Computed values

amorphous Ga-Zn oxide (Ga:Zn = 5:1), O atom (bonded to 2 Ga and 1 Zn; 2.85 Å from the defect) at an O vacancy holding one H (charge +1; as H on metal; the missing O was bonded to 3 Ga; nearest metals Ga at 1.9 Å, Ga at 2.0 Å, Ga at 2.1 Å, Ga at 3.0 Å and Ga at 3.5 Å) by LAK on r2SCAN geometries (remark: such values missed their lab check; a learned potential made the glass) -> nuclear quadrupole coupling constant C_Q of ¹⁷O 4.98 MHz
amorphous In-Ga mixed oxide with a molar In-to-Ga ratio of 2:1, O atom (bonded to 2 In and 2 Ga at 1.88 to 2.21 Å), defect-free, quenched sample 3 by LAK on r2SCAN geometries (remark: such values missed their lab check; a learned potential made the glass) -> nuclear quadrupole coupling constant C_Q of ¹⁷O -2.40 MHz
a-In–Ga–Zn–O with cation ratio In:Ga:Zn = 2:3:1, O atom (bonded to 3 In; 2.57 Å from the defect) at an O vacancy (charge +2; the missing O was bonded to 1 In and 2 Ga; nearest metals Ga at 1.9 Å, In at 2.0 Å, Ga at 2.2 Å, In at 2.9 Å and Ga at 3.6 Å) by LAK on r2SCAN geometries (remark: such values missed their lab check; a learned potential made the glass; includes a lasting rearrangement of the glass) -> nuclear quadrupole coupling constant C_Q of ¹⁷O 6.20 MHz
amorphous In-Ga mixed oxide with a molar In-to-Ga ratio of 1:5, O atom (bonded to 1 In and 2 Ga at 1.86 to 2.15 Å), defect-free, quenched sample 7 by r2SCAN with semicore states (remark: such values missed their lab check; a learned potential made the glass) -> nuclear quadrupole coupling constant C_Q of ¹⁷O 6.20 MHz
amorphous In-Ga mixed oxide with a molar In-to-Ga ratio of 1:2, O atom (bonded to 3 In; 2.77 Å from the defect) at an O vacancy holding two H (charge 0; as two H on metals; the missing O was bonded to 2 Ga; nearest metals Ga at 1.7 Å, Ga at 1.9 Å, Ga at 2.6 Å, In at 3.4 Å and In at 3.5 Å) by HSE06 on r2SCAN geometries (remark: such values missed their lab check; a learned potential made the glass; includes a lasting rearrangement of the glass) -> nuclear quadrupole coupling constant C_Q of ¹⁷O 5.69 MHz
amorphous In-Zn mixed oxide with a molar In-to-Zn ratio of 1:5, O atom (bonded to 2 In and 2 Zn; 3.69 Å from the defect) at an O vacancy (charge 0; the missing O was bonded to 4 Zn; nearest metals Zn at 1.7 Å, Zn at 1.7 Å, Zn at 1.8 Å, Zn at 2.4 Å and Zn at 3.2 Å) by HSE06 on r2SCAN geometries (remark: such values missed their lab check; a learned potential made the glass) -> nuclear quadrupole coupling constant C_Q of ¹⁷O 2.84 MHz
a-Ga$_{2}$O$_{3}$, O atom (bonded to 4 Ga; 2.93 Å from the defect) at interstitial H (charge -1; as a hydroxyl; nearest metals Ga at 2.4 Å, Ga at 2.6 Å, Ga at 2.8 Å, Ga at 2.8 Å and Ga at 2.9 Å) by r²SCAN (remark: such values missed their lab check; a learned potential made the glass; metals trap two of the electrons; the sign means little, as η is near 1) -> nuclear quadrupole coupling constant C_Q of ¹⁷O 2.01 MHz, EFG asymmetry parameter η 0.93
amorphous Ga-Zn mixed oxide with a molar Ga-to-Zn ratio of 1:2, O atom (bonded to 1 Ga and 3 Zn; 2.87 Å from the defect) at an O vacancy holding one H (charge +1; as H on metal; the missing O was bonded to 1 Ga and 3 Zn; nearest metals Ga at 1.8 Å, Zn at 2.0 Å, Zn at 2.3 Å, Zn at 3.1 Å and Ga at 3.4 Å) by r²SCAN (remark: such values missed their lab check; a learned potential made the glass; includes a lasting rearrangement of the glass) -> nuclear quadrupole coupling constant C_Q of ¹⁷O -2.91 MHz, EFG asymmetry parameter η 0.35
a-In–Ga–Zn–O with cation ratio In:Ga:Zn = 2:1:3, O atom (bonded to 2 In and 1 Zn; 3.16 Å from the defect) at interstitial H (charge -1; as H on metal; nearest metals Ga at 1.6 Å, Zn at 1.9 Å, Zn at 3.1 Å, In at 3.2 Å and In at 3.3 Å) by r²SCAN (remark: such values missed their lab check; a learned potential made the glass; usually not the lowest form at this charge; includes a lasting rearrangement of the glass) -> nuclear quadrupole coupling constant C_Q of ¹⁷O 5.08 MHz, EFG asymmetry parameter η 0.71
a-In–Ga–Zn–O with cation ratio In:Ga:Zn = 3:2:1, O atom (bonded to 2 In and 2 Ga; 3.87 Å from the defect) at an O vacancy with one H 2.0 Å away (charge -1; as H on metal; the missing O was bonded to 3 In and 1 Ga; the metals nearest to the vacant site are Ga at 1.8 Å, In at 1.8 Å, In at 2.2 Å, In at 2.4 Å and Ga at 3.8 Å) by HSE06 on r2SCAN geometries (remark: such values missed their lab check; a learned potential made the glass; it may ionize in a larger cell; metals trap two of the electrons, and in HSE06 such forms are almost never as stable as charge +1) -> nuclear quadrupole coupling constant C_Q of ¹⁷O 2.66 MHz
a-In–Ga–Zn–O with cation ratio In:Ga:Zn = 1:4:1, O atom (bonded to 2 Ga and 1 Zn; 3.32 Å from the defect) at an O vacancy (charge +2; the missing O was bonded to 1 In, 1 Ga and 1 Zn; nearest metals Ga at 2.4 Å, Zn at 2.6 Å, In at 2.6 Å, Ga at 2.8 Å and Ga at 2.9 Å) by LAK on r2SCAN geometries (remark: such values missed their lab check; a learned potential made the glass; the sign means little, as η is near 1) -> nuclear quadrupole coupling constant C_Q of ¹⁷O -5.10 MHz
amorphous In-Ga-Zn oxide (In:Ga:Zn = 3:1:1), O atom (bonded to 2 In and 1 Zn; 3.60 Å from the defect) at an O vacancy holding one H (charge -1; as H on metal; the missing O was bonded to 2 In, 1 Ga and 1 Zn; nearest metals Zn at 2.0 Å, Ga at 2.1 Å, In at 2.3 Å, In at 2.5 Å and In at 3.2 Å) by HSE06 on r2SCAN geometries (remark: such values missed their lab check; a learned potential made the glass; it may ionize in a larger cell; metals trap two of the electrons, and in HSE06 such forms are almost never as stable as charge +1; the sign means little, as η is near 1) -> nuclear quadrupole coupling constant C_Q of ¹⁷O 2.65 MHz
amorphous Ga-Zn oxide (Ga:Zn = 2:1), O atom (bonded to 1 Ga and 2 Zn; to 2 Ga and 2 Zn without the defect; 3.27 Å from the defect) at an O vacancy (charge 0; the missing O was bonded to 3 Ga; nearest metals Ga at 1.3 Å, Ga at 1.8 Å, Ga at 2.9 Å, Zn at 3.4 Å and Ga at 3.5 Å) by LAK on r2SCAN geometries (remark: such values missed their lab check; a learned potential made the glass; includes a lasting rearrangement of the glass) -> nuclear quadrupole coupling constant C_Q of ¹⁷O 4.58 MHz
amorphous Ga-Zn oxide (Ga:Zn = 1:1), O atom (bonded to 2 Ga and 1 Zn at 1.82 to 1.95 Å) (the lower in coupling of 2 such), defect-free, quenched sample 6 by LAK on r2SCAN geometries (remark: such values missed their lab check; a learned potential made the glass) -> nuclear quadrupole coupling constant C_Q of ¹⁷O 5.26 MHz
a-In–Ga–Zn–O with cation ratio In:Ga:Zn = 1:3:2, O atom (neighbours Ga at 1.79 Å (which has 4 O), Ga at 1.96 Å (5 O), In at 2.33 Å (4 O); 3.23 Å from the defect) at an O vacancy with one H 2.5 Å away (charge -1; as H on metal; the missing O was bonded to 2 In, 1 Ga and 1 Zn; the metals nearest to the vacant site are In at 1.8 Å, In at 1.9 Å, Ga at 2.3 Å, Zn at 2.5 Å and Zn at 3.7 Å) by LAK on r2SCAN geometries (remark: such values missed their lab check; a learned potential made the glass; metals trap two of the electrons, and in HSE06 such forms are almost never as stable as charge +1) -> nuclear quadrupole coupling constant C_Q of ¹⁷O 5.10 MHz, EFG asymmetry parameter η 0.34
amorphous In-Ga mixed oxide with a molar In-to-Ga ratio of 1:1, O atom (bonded to 2 In and 1 Ga; to 4 In without the defect; 3.33 Å from the defect) at interstitial H (charge -1; as a hydroxyl; nearest metals Ga at 2.4 Å, In at 2.5 Å, In at 2.6 Å, Ga at 2.6 Å and Ga at 2.8 Å) by HSE06 on r2SCAN geometries (remark: such values missed their lab check; a learned potential made the glass; it may ionize in a larger cell; metals trap two of the electrons, and in HSE06 such forms are almost never as stable as charge +1; includes a lasting rearrangement of the glass) -> nuclear quadrupole coupling constant C_Q of ¹⁷O 6.10 MHz